First-principles data

optB86b-vdW run on K2Mo3As3 (space group #187), substitutional tungsten on the molybdenum site (W(Mo)) (site 2 of 2), 1 in 12 finished: density of states within about 0.4 eV of the Fermi level = 0.544 states/eV per atom
HISS run on NbSnS3Se (space group P3m1), As substituting for S (site 6 of 6), 1 in 18 finished: density of states within about 0.4 eV of the Fermi level = 0.275 states/eV per atom
LDA run on CdRh4Zn2Ge (space group #123) finished: density of states within about 0.4 eV of the Fermi level = 0.383 states/eV per atom
r²SCAN run on Zr4IrGa (space group P4/mcc), neutral Ga vacancy, 24-atom cell finished: density of states within about 0.4 eV of the Fermi level = 1.138 states/eV per atom
BEEF-vdW run on Ta3AlC2 (space group P63/mmc), Hf substituting for Ta (3-fold site), 1 in 24 finished: density of states within about 0.4 eV of the Fermi level = 0.240 states/eV per atom
SOGGA run on Co3NiSiGe (space group #31) finished: density of states within about 0.4 eV of the Fermi level = 0.881 states/eV per atom, spin polarisation near the Fermi level = -23.29 %, largest spin moment on one atom = 0.589 μB
r²SCAN+SOC run on Nb4WC2N3 (space group #156), substitutional silicon on the carbon site (Si(C)) (site 2 of 2), 25% Si finished: density of states within about 0.4 eV of the Fermi level = 0.319 states/eV per atom
rVV10 run on NbWS4 (space group R3m), neutral S vacancy (site 7 of 8), 36-atom cell finished: density of states within about 0.4 eV of the Fermi level = 0.413 states/eV per atom
r²SCAN run on A15 V3Sn, substitutional scandium on the tin site (Sc(Sn)), 1 in 8 finished: density of states within about 0.4 eV of the Fermi level = 1.223 states/eV per atom
HISS run on Rh5Ge2Si (space group #55) finished: density of states within about 0.4 eV of the Fermi level = 0.363 states/eV per atom
GGA-PBEsol run on Ru2RhAl3 (space group #123), substitutional manganese on the rhodium site (Mn(Rh)), 1 in 4 finished: density of states within about 0.4 eV of the Fermi level = 0.579 states/eV per atom, spin polarisation near the Fermi level = -8.52 %, net spin moment of the cell = 3.132 μB, largest spin moment on one atom = 2.848 μB
GGA-PBEsol run on Ag3Ge (space group #194) finished: density of states within about 0.4 eV of the Fermi level = 0.288 states/eV per atom
r²SCAN run on Mg2NiAg (space group P4/mmm), neutral Ag-on-Ni antisite, 32-atom cell finished: density of states within about 0.4 eV of the Fermi level = 0.394 states/eV per atom
rev-vdW-DF2 run on SrAu2Ag2 (space group #139), substitutional indium on the silver site (In(Ag)), 1 in 10 finished: density of states within about 0.4 eV of the Fermi level = 0.373 states/eV per atom
r²SCAN-L run on WPd2 (space group #71), neutral palladium vacancy (V(Pd)), 27-atom cell finished: density of states within about 0.4 eV of the Fermi level = 0.598 states/eV per atom
GGA-PBEsol run on ordered TiTa0.75Nb0.25C2 (space group #2), substitutional silicon on the carbon site (Si(C)) (site 4 of 4), 1 in 16 finished: density of states within about 0.4 eV of the Fermi level = 0.319 states/eV per atom